1. MoSTe, nanosheet: DFT-LDA (remark: doubtful) ionisation energy 4.54 eV
2. ordered AlP0.75As0.25 in Amm2: r2SCAN meta-GGA electron effective mass 0.31 m_0
3. Cs2Zn3N2S in P6/mmm: MACE-MPA-0 (machine-learned potential) C11 55.21 GPa, C12 57.50 GPa, C13 -2.55 GPa, C33 33.86 GPa, C44 -7.33 GPa
4. NiAl3 in R-3m, uniaxial strain ε = -0.75% along [0001]: DFT (PBE) mean transverse normal strain 0.283 %